Computed values

Formula, Space group, Case, Theory, Remark, Result
Cd4SSeTe2, P-42m, -, r2SCAN, -, minimum optical phonon frequency ω_min at the Γ point (imaginary modes negative) 39.41 cm^-1
Ba4O3, P-43m, ε_biax = +3.6% in the (111) plane, r2SCAN, -, calculated direct band gap 0.502 eV
hcp manganese metal, P6_3/mmc, -, PBEsol, without LO-TO splitting, top zone-centre optical mode 148 cm^-1
BiYCd2O6, R3, -, PBEsol, -, calculated VBM–CBM gap 1.07 eV